Computed values

[r²SCAN with semicore states] non-crystalline In–Ga–Zn oxide with [In]:[Ga]:[Zn] = 2:1:1, In atom (bonded to 5 O at 2.07 to 2.31 Å), defect-free, quenched sample 2 (remark: such values missed their lab check, which had only other elements; a learned potential made the glass): indium-115 quadrupolar coupling C_Q = 226 MHz
[LAK on r²SCAN geometries] non-crystalline In–Ga–Zn oxide with [In]:[Ga]:[Zn] = 3:1:1, In atom (bonded to 5 O; 3.99 Å from the defect) at an O vacancy (charge 0; the missing O was bonded to 3 In; nearest metals In at 1.7 Å, In at 2.0 Å, In at 2.6 Å, Zn at 3.3 Å and In at 3.6 Å) (remark: such values missed their lab check, which had only other elements; a learned potential made the glass): indium-115 quadrupolar coupling C_Q = 212 MHz
[r2SCAN meta-GGA] amorphous In-Ga-Zn oxide (In:Ga:Zn = 3:2:1), In atom (bonded to 5 O; 3.94 Å from the defect) at interstitial H (charge +1; as a hydroxyl; nearest metals Zn at 2.4 Å, Ga at 2.5 Å, In at 2.6 Å, In at 2.9 Å and Ga at 3.0 Å) (remark: such values missed their lab check, which had only other elements; a learned potential made the glass): indium-115 quadrupolar coupling C_Q = 265 MHz, quadrupolar asymmetry parameter ηQ = 0.53
[r2SCAN meta-GGA] non-crystalline In–Ga–Zn oxide with [In]:[Ga]:[Zn] = 2:2:1, In atom (neighbours O at 2.12, 2.14, 2.22, 2.23, 2.24 and 2.29 Å; nearest metal Ga at 3.03 Å; 3.29 Å from the defect) at interstitial H (charge +1; as a hydroxyl; nearest metals Ga at 2.4 Å, In at 2.5 Å, Ga at 2.7 Å, Ga at 2.8 Å and In at 3.2 Å) (remark: such values missed their lab check, which had only other elements; a learned potential made the glass; the sign means little, as η is near 1): indium-115 quadrupolar coupling C_Q = 120 MHz, quadrupolar asymmetry parameter ηQ = 0.90
[r2SCAN meta-GGA] amorphous InGaZnO4, In atom (bonded to 5 O at 2.02 to 2.29 Å), defect-free, quenched sample 2 (remark: such values missed their lab check, which had only other elements; a learned potential made the glass): indium-115 quadrupolar coupling C_Q = 175 MHz, quadrupolar asymmetry parameter ηQ = 0.74
[HSE06 on r²SCAN geometries] non-crystalline In–Ga–Zn oxide with [In]:[Ga]:[Zn] = 4:1:1, In atom (bonded to 5 O and 1 H; to 6 O without the defect; 2.14 Å from the defect) at an O vacancy holding one H (charge +1; as H on metal; the missing O was bonded to 3 In and 1 Ga; nearest metals In at 2.2 Å, In at 2.2 Å, In at 2.3 Å, Ga at 2.4 Å and In at 3.1 Å) (remark: such values missed their lab check, which had only other elements; a learned potential made the glass): indium-115 quadrupolar coupling C_Q = -142 MHz
[HSE06 on r²SCAN geometries] non-crystalline In–Ga–Zn oxide with [In]:[Ga]:[Zn] = 2:1:3, In atom (bonded to 5 O at 2.08 to 2.16 Å), defect-free, quenched sample 2 (remark: such values missed their lab check, which had only other elements; a learned potential made the glass): indium-115 quadrupolar coupling C_Q = 163 MHz
[LAK on r²SCAN geometries] non-crystalline In–Ga–Zn oxide with [In]:[Ga]:[Zn] = 5:1:6, In atom (bonded to 6 O; 3.99 Å from the defect) at an O vacancy (charge +2; the missing O was bonded to 3 In and 1 Zn; nearest metals In at 2.4 Å, In at 2.5 Å, Zn at 2.7 Å, In at 2.9 Å and Zn at 3.1 Å) (remark: such values missed their lab check, which had only other elements; a learned potential made the glass; the sign means little, as η is near 1): indium-115 quadrupolar coupling C_Q = -159 MHz
[LAK on r²SCAN geometries] am-In2O3, In atom (bonded to 6 O; 3.56 Å from the defect) at an O vacancy (charge +2; the missing O was bonded to 3 In; nearest metals In at 2.1 Å, In at 2.1 Å, In at 2.3 Å, In at 3.5 Å and In at 3.6 Å) (remark: such values missed their lab check, which had only other elements; a learned potential made the glass; includes a lasting rearrangement of the glass): indium-115 quadrupolar coupling C_Q = -142 MHz
[r2SCAN meta-GGA] amorphous InGaO_x (In/Ga = 2/1), In atom (bonded to 6 O; 2.38 Å from the defect) at an O vacancy holding two H (charge +2; as one H on metal and a hydroxyl; the missing O was bonded to 4 In; nearest metals In at 2.1 Å, In at 2.2 Å, In at 2.3 Å, In at 2.6 Å and In at 3.6 Å) (remark: such values missed their lab check, which had only other elements; a learned potential made the glass; the sign means little, as η is near 1): indium-115 quadrupolar coupling C_Q = -127 MHz, quadrupolar asymmetry parameter ηQ = 0.93
[LAK on r²SCAN geometries] non-crystalline In–Ga–Zn oxide with [In]:[Ga]:[Zn] = 10:1:1, In atom (bonded to 6 O; 2.83 Å from the defect) at interstitial H (charge -1; as a hydroxyl; nearest metals In at 2.6 Å, In at 2.7 Å, In at 2.7 Å, In at 2.8 Å and In at 2.9 Å) (remark: such values missed their lab check, which had only other elements; a learned potential made the glass; it may ionize in a larger cell; metals trap two of the electrons, and in HSE06 such forms are almost never as stable as charge +1): indium-115 quadrupolar coupling C_Q = -190 MHz
[LAK on r²SCAN geometries] amorphous In-Ga oxide (In:Ga = 3:1), In atom (bonded to 5 O at 2.10 to 2.17 Å), defect-free, quenched sample 4 (remark: such values missed their lab check, which had only other elements; a learned potential made the glass): indium-115 quadrupolar coupling C_Q = 184 MHz
[HSE06 on r²SCAN geometries] amorphous In-Ga-Zn oxide (In:Ga:Zn = 5:1:3), In atom (bonded to 6 O at 2.08 to 2.43 Å), defect-free, quenched sample 2 (remark: such values missed their lab check, which had only other elements; a learned potential made the glass): indium-115 quadrupolar coupling C_Q = -266 MHz
[HSE06 on r²SCAN geometries] non-crystalline In–Ga–Zn oxide with [In]:[Ga]:[Zn] = 1:4:1, In atom (bonded to 5 O; to 6 O without the defect; 2.51 Å from the defect) at an O vacancy (charge +2; the missing O was bonded to 1 In and 2 Ga; nearest metals Ga at 2.4 Å, In at 2.5 Å, Ga at 2.9 Å, Ga at 2.9 Å and Ga at 3.3 Å) (remark: such values missed their lab check, which had only other elements; a learned potential made the glass): indium-115 quadrupolar coupling C_Q = 228 MHz
[LAK on r²SCAN geometries] amorphous In-Zn oxide (In:Zn = 2:1), In atom (bonded to 5 O; 2.66 Å from the defect) at an O vacancy holding two H (charge 0; as two H on metals; the missing O was bonded to 4 In; nearest metals In at 2.1 Å, In at 2.2 Å, In at 2.7 Å, In at 3.0 Å and In at 3.5 Å) (remark: such values missed their lab check, which had only other elements; a learned potential made the glass; the structure isn't a minimum in HSE06): indium-115 quadrupolar coupling C_Q = 244 MHz
[LAK on r²SCAN geometries] amorphous InGaO_x (In/Ga = 1/1), In atom (bonded to 6 O; 3.30 Å from the defect) at interstitial H (charge -1; as a hydroxyl; nearest metals Ga at 2.5 Å, In at 2.6 Å, In at 2.8 Å, In at 2.9 Å and In at 3.0 Å) (remark: such values missed their lab check, which had only other elements; a learned potential made the glass; metals trap two of the electrons, and in HSE06 such forms are almost never as stable as charge +1; includes a lasting rearrangement of the glass): indium-115 quadrupolar coupling C_Q = -92 MHz
[HSE06 on r²SCAN geometries] non-crystalline In–Ga–Zn oxide with [In]:[Ga]:[Zn] = 4:2:3, In atom (bonded to 6 O; 3.53 Å from the defect) at interstitial H (charge -1; as a hydroxyl; nearest metals Ga at 2.4 Å, Zn at 2.5 Å, Ga at 2.8 Å, Ga at 2.9 Å and In at 3.0 Å) (remark: such values missed their lab check, which had only other elements; a learned potential made the glass; it may ionize in a larger cell; metals trap two of the electrons, and in HSE06 such forms are almost never as stable as charge +1; includes a lasting rearrangement of the glass): indium-115 quadrupolar coupling C_Q = -336 MHz
[LAK on r²SCAN geometries] amorphous In-Ga-Zn oxide (In:Ga:Zn = 1:3:2), In atom (bonded to 6 O; 3.44 Å from the defect) at interstitial H (charge +1; as a hydroxyl; nearest metals Ga at 2.3 Å, Zn at 2.7 Å, In at 2.7 Å, Ga at 2.9 Å and In at 2.9 Å) (remark: such values missed their lab check, which had only other elements; a learned potential made the glass): indium-115 quadrupolar coupling C_Q = 123 MHz